DFT results

rMS-RPBEl gives tetragonal Pd2CuAl (#123) a density of states within about 0.2 eV of the Fermi level of 0.178 states/eV per atom and a mean Fermi velocity of 7.085 10⁵ m/s.